{"formula": "CsRb2KS2", "sg": "No. 115", "xc": "hybrid DFT (HSE06)", "remark": "doubtful: it includes the strain energy of another functional's geometry", "E_mix (ref. Rb3KS2 and Cs3KS2, both P-4m2) [meV/atom]": 2.062}